DFT results

At the GGA-PBEsol level, V2CuAl (No. 139) (remark: without LO-TO splitting) shows a highest phonon wavenumber at q = 0 (without LO–TO splitting) of 376 cm⁻¹.

According to HSE06+D3, AuS (No. 12) (-1.5% (100) biaxial strain) has a calculated bandgap of 1.40 eV.

At the PET-OMat-S (machine-learned potential) level, YRhNi (No. 74) shows a lowest Γ-point phonon frequency excluding acoustic modes (imaginary reported as negative) of 88.64 cm⁻¹.

According to r²SCAN, Ti2InSb3 (P-4m2) has a cell volume per atom of 21.9 Å³/atom.

At the r²SCAN level, TiTa2Al4 (I4/mmm) shows a cell volume per atom of 17.0 Å³/atom.

At the MACE-MPA-0 (machine-learned potential) level, Na2MnSnI6 (No. 146) (remark: without LO-TO splitting) shows a highest phonon wavenumber at q = 0 (without LO–TO splitting) of 136 cm⁻¹.

At the HSE level, ZrHfAlC (No. 164) (in the ZrNbAlC lattice) shows a mean density of states in a window of roughly ±0.2 eV centred on E_F of 0.249 states/eV per atom.

At the r²SCAN level, ordered FeAl1.5Ga0.5 (No. 5) (-1% (001) biaxial strain) shows a cell volume per atom of 12.4 Å³/atom.

At the GGA-PBEsol level, Cs3KH4O4 (P1) (remark: doubtful: it relaxed to a cell whose proportions differ from the given one's by over 8%) shows a polycrystalline longitudinal elastic wave velocity v_l of 3.037 km s⁻¹, a shear sound speed (polycrystalline) of 1.631 km s⁻¹ and a Θ_D (elastic) of 212.2 K.

At the r²SCAN level, Rb5NaS2Te (No. 123) shows a conduction-band effective mass of 0.40 m0.

According to HSE, PtRh2Cu (No. 65) has a mean density of states in a window of roughly ±0.2 eV centred on E_F of 0.867 states/eV per atom and an average v_F of 4.544 10⁵ m/s.

According to PET-MAD-S 1.6 (machine-learned potential), Cs3Au2Cl (No. 123) has a cell volume per atom of 37.5 Å³/atom.

According to HSE12, Ag3PdNi (No. 10) has a calculated bandgap of 0.00 eV.

According to GGA-PBEsol, K4Na3AgO4 (No. 121) has a shear sound speed (polycrystalline) of 2.209 km s⁻¹ and a Θ_D (elastic) of 290.3 K.

According to HISS, ordered In0.25Ga0.75P0.75As0.25 (No. 160) has a calculated minimum direct band gap of 1.579 eV.

At the HSE level, Ag4SrSb2 (No. 166) (in the Ag4SrAs2 lattice) shows a calculated bandgap of 0.00 eV.